Computed values

| formula | space group | functional | remark | calculated band gap [eV] | lab value |
|---|---|---|---|---|---|
| LaScSe$_{3}$ | Pnma | r2SCANh | - | 1.20 | - |
| Cs$_{2}$NaLaAs$_{2}$ | P4$_{2}$/nmc | HSE06 | - | 1.95 | - |
| CaCu$_{2}$S$_{2}$ | P$\bar{3}$m1 | DD-r2SCANH with spin-orbit coupling | - | 2.55 | - |
| trigonal GeSb$_{4}$Te$_{7}$ | - | optB86b-vdW | - | 0.15 | GeSb4Te7 (amorphous): optical gap 0.5 eV (film, optical transmission) |
| BaCa$_{2}$F$_{6}$ | C2/c | r²SCAN | - | 7.56 | - |
| NdMnSb$_{2}$ | P4/nmm | HSE06 | 4f levels left out | 0.00 | - |
| NaCuO | I4/mmm | HSE06 | - | 2.64 | - |
| BaAu2Se2 | C2/m | HSE06 | - | 1.42 | - |
| NaLiMo$_{2}$S$_{4}$ | P$\bar{1}$ | HSE06 | - | 1.47 | - |
| Cs$_{2}$KYbF$_{6}$ | Fm$\bar{3}$m | HSE06 | - | 6.80 | - |
| BaLu$_{2}$S$_{4}$ | Cmcm | r²SCAN | - | 1.62 | - |
| BaFe$_{2}$O$_{4}$ | F$\bar{4}$3m | r2SCAN+U | - | 2.91 | - |